First-principles data

Formula & Symmetry & System & Functional & Surface energy γ [J/m^2] \\
\hline
CoNiCu2 & P3m1 & (11-20) surface, 7.4 Å film & EAM (force field) & 1.91 \\
Ti2HfC(100) & Cmmm & 4.6 Å thick layer & DFT (PBEsol) & 2.02 \\